Simulation summary

| formula | space group | system | method | remark | result |
|---|---|---|---|---|---|
| PtNi3Cu2Al4(11-20) | P3m1 | 8.0 Å thick film | r2SCAN+rVV10 | - | surface energy γ 1.87 J/m2 |
| Au5Zn4Al | P4/mmm | - | PET-MAD-S 1.6 (machine-learned potential) | doubtful: it relaxed to a cell whose proportions differ from the given one's by over 8% | mean atomic volume 15.7 A^3/atom |
| La4Zn2In(0001) | R-3m | 8.4 Å thick film | HSE03 | - | vacuum work function 2.33 eV |
| In5AlP2As4 | P3m1 | neutral P vacancy (next to 4 In), 48-atom cell | LDA | - | calculated E_LUMO − E_HOMO 0.000 eV |